First-principles data

We ran r2SCAN+rVV10 on tetragonal P42/nmc Hf₀.₅Zr₀.₅O₂ with La and P substituting 3.12% and 3.12% of the cations, respectively (fully relaxed, single Hf₁₅Zr₁₅LaPO₆₄ SQS) (remark: the tetragonal cell is distorted, and is tetragonal only on average) and found that its mean Born dynamical charge of La is 4.21 e, its mean Born dynamical charge of Hf is 5.30 e, its mean Born dynamical charge of Zr is 5.37 e, its mean Born dynamical charge of P is 4.08 e and its mean Born dynamical charge of O is -2.63 e.
We ran r2SCAN+rVV10 on polar orthorhombic (Pca21) HfO2 with La on 3.12% of the cation sites and V on 3.12% of the cation sites (stress-free, one quasi-random Hf30LaVO64 cell) and found that its mean Born dynamical charge of La is 4.36 e, its mean Born dynamical charge of Hf is 5.23 e, its mean Born dynamical charge of V is 5.61 e and its mean Born dynamical charge of O is -2.61 e.
We ran r2SCAN+rVV10 on m-phase HfO₂ (P21/c) containing lanthanum at 12.5% and molybdenum at 6.25% of all cations (fully relaxed, single Hf₂₆La₄Mo₂O₆₄ SQS) (remark: the monoclinic phase is strongly distorted) and found that its mean Born dynamical charge of La is 4.30 e, its mean Born dynamical charge of Hf is 5.24 e, its mean Born dynamical charge of Mo is 6.85 e and its mean Born dynamical charge of O is -2.61 e.